Computed values

HSE06 hybrid DFT run on WSeTe, 2D sheet, uniaxial ΔL/L_0 = -1% along the in-plane direction orthogonal to a shortest lattice vector finished: electron affinity = 3.20 eV
DFT (PBE) run on marcasite-type NiSb₂ finished: density of states within about 0.2 eV of the Fermi level = 0.431 states/eV per atom, Drude plasma energy (mean over directions) = 5.116 eV, resistivity times mean free path, ρλ (mean over directions) = 13.34 10⁻¹⁶ Ω m²
HSE06 hybrid DFT run on W3MoS6Se2 (P3m1) finished: calculated smallest direct gap = 1.546 eV
PBE+D3 run on B₂NP (P6̄m2), at p = 2 GPa finished: hole mass (harmonic mean over directions) = 0.091 m_e
DFT (PBEsol) run on AlNbC2 (P63mc) (remark: doubtful; without LO-TO splitting) finished: highest zone-center phonon = 777 cm⁻¹
DFT-LDA run on Mo₂Re₂S₇Se (P3m1), +1.5% (0001) biaxial strain finished: density of states within about 0.4 eV of the Fermi level = 0.424 states/eV per atom
PET-MAD-S 1.6 (machine-learned potential) run on TiTaRu₂ (P4/mmm) finished: formation energy = -0.62 eV per atom
Stillinger-Weber (force field) run on ZnCd₃S₃Se (P1), P1-ordered, unlike-pair fraction 46% finished: energy relative to the Cm order = 0.180 meV/atom